Y2AlGaO6 (R3) / DFT (PBEsol) / elastic constant C44 88.37 GPa / highest Γ-point phonon frequency of the simulation cell 722.4 cm-1 / Poisson's ratio (Voigt–Reuss–Hill average) 0.259 / polycrystalline longitudinal sound velocity 6.766 km s⁻¹ / transverse sound velocity vt of the polycrystalline aggregate 3.857 km s⁻¹ / Debye temperature (elastic) 581.0 K